First-principles data

According to LAK on r2SCAN geometries, an O atom (bonded to 3 In and 1 Ga at 1.91 to 2.34 Å) in amorphous InGaZnO4 (defect-free, quenched sample 8) (remark: such values missed their lab check; a learned potential made the glass) has a ¹⁷O QCC (C_Q) of 3.20 MHz.